{"formula": "hydroxylated monoclinic HfO2(-111), with 2.3 terminal OH and 2.3 bridging OH per nm²", "case": "reaction O-H* + SiBr4 → O-SiBr3* + HBr (first ligand exchange), 1.31 nm² cell", "xc": "HSE06-D3(BJ)//r2SCAN+rVV10", "remark": "other bonds change too", "theoretical E_gap (thin slab, incl. surface states, after reaction, any gas product removed) [eV]": 5.57, "highest occupied level of the slab relative to the vacuum level after the reaction and removal of any gaseous product [eV]": -7.51, "energy of the slab's lowest unoccupied state relative to the vacuum level after reaction and removal of any gas-phase product [eV]": -1.94}
{"formula": "α-cristobalite SiO2(101) with 4.9 single silanols per nm²", "case": "band of the O-H stretch of weakly hydrogen-bonded OH bonded to Al and Si (one mode per cell) at the reacting site after the step O-SiMe3* + AlMe2(OiPr) → O-AlMe(OiPr)* + SiMe4 (earlier: SiMe3(NMe2) binds at O-H and loses NMe2 as HNMe2), 1.6 nm² cell", "xc": "rev-vdW-DF2", "remark": "not checked against measurements; the product may have lower forms", "IR intensity per cell with the field normal to the surface [km/mol]": 0.4}
{"formula": "alpha-Al2O3", "sg": "#167", "case": "complex formed by a C atom occupying an O lattice site and a Ca atom occupying an Al lattice site (C_O–Ca_Al), charge +1, atom: Al with 3 O at 1.72 to 1.75 Å and 1 C at 1.93 Å, 1.9 Å from the defect", "xc": "r2SCAN ΔSCF", "remark": "such values missed their lab check, which had only other elements", "Al 2p core-level shift relative to the perfect crystal [eV]": -0.41, "Al 2p initial-state CLS vs. defect-free bulk [eV]": -0.29, "final-state contribution to the Al 2p core-level shift relative to the perfect crystal [eV]": -0.12}